DFT results

orthorhombic AuSn$_4$(010) deposited on cubic FeSi(100)
functional: r2SCAN+rVV10
d$_{min}$ (film–substrate): 2.51 Å
interfacial dipole: -0.239 eV

Al(111) on BeAl2O4(100) (olivine structure)
functional: r2SCAN+rVV10
remark: this method failed a lab check: a work of adhesion's change between two substrates
work of interfacial separation per unit area: 1.35 J/m^2
W$_{ad}$ (capped at 2γ_metal): 1.35 J/m^2
θ$_c$: 71.7 degrees

F-43m AlP(110) on F-43m CdTe(110)
functional: r2SCAN+rVV10 with HSE06 band edges
E$_v$(AlP) - E$_v$(CdTe): -0.104 eV
E$_c$(AlP) - E$_c$(CdTe): 0.870 eV

Ag(111) bonded to Y$_2$SiO$_5$(001)
functional: r2SCAN+rVV10 with HSE06 band edges
n-type Schottky barrier height: 3.55 eV